Simulation summary

formula  space group  system  theory  remark  result
ordered Ga₀.₅Al₁.₅O₃  Cm, monoclinic  neutral missing aluminum atom (site 3 of 3), supercell size: 30 atoms, reference: pure elements  rSCAN  doubtful: it includes the strain energy of another functional's geometry  E_f 13.40 eV
Hf₃Ge₂(100)  P4/mbm, tetragonal  7.1 Å thick film  DFT-r2SCAN  doubtful: it includes the strain energy of another functional's geometry  surface energy 2.31 J m-2
Cs₃BrI₂  Cmmm, orthorhombic  -  PBE+D3(BJ)  -  calculated VBM–CBM gap 3.97 eV
ordered Mg₀.₆Zn₀.₄O(001)  Immm, orthorhombic  22.7 Å thick film  PBE+D2  doubtful: it includes the strain energy of another functional's geometry  surface energy 1.90 J m-2